Simulation summary

Crystal	Space group	Method	Calculated band gap [eV]
CH9Cl2N5	P2_1/c	HSE	6.28
HgSbAs	C2/m	HSE	0.00
C9H7BrO2	P1	r2SCAN+rVV10	2.54
UGaLiBr6	P-31c	HSE	2.32
In2SrLiBr5	Cmc2_1	r2SCAN+rVV10	2.42
Zr5Rh3	P63/mcm	r²SCAN	0.00
ZrInNiSe3	Cmcm	HSE	0.46
Sn2TiCa2O8	C2/m	HSE	4.19